Calculated properties

Task: estimate the GGA-PBEsol result for the (10-10) surface of NiPdSn2 in No. 164 (10.4 Å film).
Answer: work function Φ 4.36 eV

Task: estimate the r2SCAN meta-GGA result for the (010) surface of Ba2PtSi in Amm2 (5.0 Å film).
Answer: work function Φ 1.91 eV

Q: What does r²SCAN+SOC give for the (100) surface of Pt5Sc2Zn in No. 55 (11.1 Å film)?
A: The work function Φ is 3.99 eV.

Q: What does HISS give for a (100) thin film of AlCu5Zn2 (about 7 Å thick ({110} on the underlying tetragonal axes))?
A: The work function Φ is 4.34 eV.

Task: estimate the GGA-PBEsol result for the (10-10) surface of Ag5Cu4 in No. 157 (16.5 Å film).
Answer: work function Φ 4.37 eV

Q: What does GGA-PBEsol give for the (100) surface of Ag7Au3 in No. 12 (14.4 Å film)?
A: The work function Φ is 4.56 eV.

Q: What does HSEsol give for the (100) surface of AuCuSn3 in P-1 (7.7 Å film)?
A: The work function Φ is 4.24 eV.

Task: estimate the r2SCAN meta-GGA result for the (010) surface of TaTi in No. 65 (8.0 Å film).
Answer: work function Φ 3.21 eV

Q: What does DFT-LDA give for the (110) surface of Al4IrNiRu4 in No. 99 (6.2 Å film)?
A: The work function Φ is 5.16 eV.

Task: estimate the GGA-PBEsol result for the (100) surface of C6Ti3V2Zr in No. 12 (13.7 Å film).
Answer: work function Φ 4.30 eV

Task: estimate the vdW-DF3-opt1 result for the (100) surface of PtAu in Cmmm (5.6 Å film).
Answer: work function Φ 5.36 eV

Task: estimate the DFT-LDA result for a (001) film of Hf2IrPd (about 9 Å thick (on the ordered crystal's own axes), with Rh for the outermost Ir).
Answer: work function Φ 3.95 eV